Calculated properties

Crystal & Space group & Case & Theory & Result \\
\hline
tetragonal Fe1 Ga2 Ti2 & P4/mbm & (001) plane strained biaxially by +3% & PBEsol+SOC & density of states N(E) averaged over approximately E$_F$ ± 0.2 eV 0.670 states/eV per atom; largest local spin magnetic moment μ$_{spin}$ 1.835 μ_B; magnitude of the largest atomic orbital magnetic moment 0.058 μ_B \\
monoclinic Cd1 Li4 N2 & C2/m & (0001) plane strained biaxially by +1.2% & r²SCAN & theoretical E$_g$ 0.96 eV \\